{"formula": "Ca(BF4)2", "sg": "C2/m", "xc": "r2SCAN+rVV10", "me* [mₑ]": 5.10}
{"formula": "CsRb2AlF6", "sg": "R-3m", "xc": "r²SCAN", "me* [mₑ]": 0.65}
{"formula": "C16H17BrO4", "sg": "P21", "xc": "r2SCAN+rVV10", "me* [mₑ]": 18.00}
{"formula": "CsAlF4", "sg": "I4/mcm", "xc": "r²SCAN", "me* [mₑ]": 0.49}